At the r²SCAN level, Na4CdZnSi4O12 in C2 shows a calculated band gap of 4.11 eV. At the HSE06 level, FeB4O7 in P21/m shows a calculated band gap of 4.02 eV. According to HSE06, C18H12N4 in P-1 has a calculated band gap of 2.16 eV. At the HSE06 level, α-FeO2H shows a calculated band gap of 3.32 eV. According to r²SCAN, ordered Na0.5Li1.5TiO3 in C2/m has a calculated band gap of 3.59 eV. According to r²SCAN, Ag9YCa2 in R-3m has a calculated band gap of 0.00 eV. At the HSE06 level, RbGdMgSe3 in Cmcm shows a calculated band gap of 3.28 eV. According to HSE06, C6H6AgNO2 in P21/c has a calculated band gap of 4.42 eV.